{"formula": "tetragonal CaAgGa₆ intermetallic", "sg": "P4/mmm", "xc": "DFT-r2SCAN", "maximum ρλ over the transport axes [×10⁻¹⁶ Ω m²]": 32.6}
{"formula": "monoclinic AgMnS₂ (silver manganese sulfide)", "sg": "Cm", "xc": "DFT-r2SCAN", "maximum ρλ over the transport axes [×10⁻¹⁶ Ω m²]": 72.1}
{"formula": "trigonal Pt₂SnSe₃ (platinum tin selenide)", "sg": "P-3m1", "xc": "DFT-r2SCAN", "maximum ρλ over the transport axes [×10⁻¹⁶ Ω m²]": 24.0}
{"formula": "tetragonal Rh₄IrPd intermetallic", "sg": "P4/mmm", "xc": "DFT-r2SCAN", "maximum ρλ over the transport axes [×10⁻¹⁶ Ω m²]": 5.20}
{"formula": "monoclinic LaY₄Se₅ (lanthanum yttrium selenide)", "sg": "C2/m", "xc": "DFT-r2SCAN", "maximum ρλ over the transport axes [×10⁻¹⁶ Ω m²]": 16.3}
{"formula": "orthorhombic Ti₃IrO (titanium iridium oxide)", "sg": "Cmcm", "xc": "DFT-r2SCAN", "maximum ρλ over the transport axes [×10⁻¹⁶ Ω m²]": 18.0}
{"formula": "GeAsTe3", "sg": "P21/m", "xc": "r2SCAN+rVV10", "maximum ρλ over the transport axes [×10⁻¹⁶ Ω m²]": 69.8}
{"formula": "LuNi2Ge2", "sg": "I4/mmm", "xc": "DFT-r2SCAN", "maximum ρλ over the transport axes [×10⁻¹⁶ Ω m²]": 12.2}